Simulation summary

compound & symmetry & functional & result \\
\hline
Ca$_{2}$SnSe$_{2}$S & Imm2, no. 44 & PBEsol & highest zone-centre vibration of the computed cell 229.7 cm⁻¹; energy of mixing from Ca2SnS3 and Ca2SnSe3 in the Immm structure 7.544 meV/atom \\
Zn$_{2}$Cd$_{2}$SSe$_{2}$Te & P1, no. 1 & PBEsol & mean distance from Cd to its 4 nearest neighbours 2.649 Å \\